the YPdBC (100) surface (P4/nmm, tetragonal) (7.4 Å film) was studied in r²SCAN (remark: doubtful), where its electron work function equals 3.35 eV. the SrAu6Ge (11-20) surface (R-3m, rhombohedral) (10.3 Å film) was studied in PBEsol, where its electron work function equals 4.75 eV.